r²SCAN+rVV10 predicts that a freestanding (010)-oriented antipolar Pbca ZrO$_2$ thin film with a thickness of 2 cation layers (indexed with a = 10.1 Å, b = 5.3 Å, c = 5.1 Å, no adsorbates) (remark: not checked against measurements; the film left that phase as it relaxed, and what it became depends on the search) has an average cation Bader charge in cation layer 1 from the surface (averaged over both surfaces) of 2.58 e.
r²SCAN+rVV10 predicts that a Pca2_1 HfO$_2$ (001) slab in vacuum (2 cation layers) (polar c axis, 1 F⁻ adsorbed on the positive surface and 1 O replaced by F on the negative surface per 26 Å² cell, faces labeled by the as-cut polarization) (remark: not checked against measurements; the film left that phase as it relaxed, and what it became depends on the search) has an average Bader charge on the cations of cation plane 1, counting from the surface with positive polarization charge of 2.59 e and an average Bader charge on the cations of cation plane 2, counting from the surface with positive polarization charge of 2.62 e.